Computed values

gas-phase dissociative ionization e⁻ + Te(OH)(OMe) → Te(OMe)⁺ + OH + 2 e⁻
functional: r²SCAN-D4//ωB97X-D3(BJ)
remark: not checked against measurements
thermochemical onset at 0 K: 11.01 eV